Simulation summary

(2×2)-O/Ru(0001) (0.25 ML, hcp hollow), O atom (bonded to S, and to Ru of the surface) of intact adsorbed SOCl2, coverage 0.99 per nm²
functional: r2SCAN ΔSCF on r2SCAN+rVV10 geometries
remark: not checked against measurements; at best metastable, as a reacted form is lower
O 1s binding energy shift relative to O bonded to S in gas-phase SOCl$_2$ (work function of the adsorbate-free surface added): -2.12 eV
O 1s BE shift, initial-state part (adsorbate-free surface WF added, reference: O bonded to S in gas-phase SOCl$_2$): 0.70 eV
O 1s BE shift due to final-state effects, referenced to O bound to S in SOCl$_2$ vapor (WF of the adsorbate-free surface added to the BE): -2.82 eV

o-Hf$_{0.5}$Zr$_{0.5}$O$_2$ layer with TiN(111) contacts on both sides and a surplus of 5.6 O atoms per nm², added O atom (bonded to 6 Ti at 2.22 to 2.25 Å; 3.5 Å into the electrode from the electrode's outer plane that the polarization points towards) at O on N's site (3.5 Å into the electrode from the electrode's outer plane that the polarization points towards) in a stack
functional: LAK ΔSCF on r2SCAN geometries
remark: atoms' shifts narrowly missed their lab check; one small model of the interface; the oxide has a head-to-head domain wall; the shift's zero is unsure by a few tenths of an eV; includes this model's interface dipole
O 1s BE shift with respect to the mean pristine orthorhombic Hf$_{0.5}$Zr$_{0.5}$O$_2$ line between 3 and 5.5 Å from the metal: -0.49 eV

amorphous In-Zn-O with In:Zn = 1:2, O atom (of a hydroxyl; neighbours Zn at 2.05 Å (which has 4 O), Zn at 2.10 Å (5 O), In at 2.30 Å (6 O); H at 0.969 Å; 0.97 Å from the defect) at interstitial H (charge +1; as a hydroxyl; nearest metals Zn at 2.4 Å, Zn at 2.5 Å, Zn at 2.6 Å, Zn at 2.7 Å and In at 2.7 Å)
functional: r2SCAN ΔSCF
remark: a learned potential made the glass; without the cell's charged background, about 0.2 eV higher per unit of positive charge
ΔBE(O 1s) relative to the O mean in the defect-free film: 1.99 eV

bixbyite In$_2$O$_3$ (Ia$\bar{3}$), magnesium incorporated on the indium sublattice neighboring zinc incorporated on the indium sublattice, charge 0, on the In site with 6 O at 2.13 to 2.23 Å, atom: O with 1 O at 1.52 Å, 1 Mg at 2.05 Å and 2 In at 2.37 to 2.39 Å, 2.1 Å from the defect
functional: PBEsol ΔSCF on r2SCAN geometries
remark: such values missed their lab check; less sure, as charge may have moved towards the hole
ΔE$_B$(O 1s) relative to the perfect crystal: 1.91 eV